Computed values

We ran DFT (r2SCAN) on calcium ferrate(IV) [R3, rhombohedral] and found that its volume is 11.7 Å³/atom. We ran r²SCAN+rVV10 on Cs2LiScAu6 [Fm-3m, cubic] and found that its volume is 27.3 Å³/atom. When Al2HfS4 [P-3m1, trigonal] is calculated with r²SCAN+rVV10, the volume is 22.1 Å³/atom. We ran r²SCAN+rVV10 on TlNiCoSe2 [I-4m2, tetragonal] and found that its volume is 19.9 Å³/atom.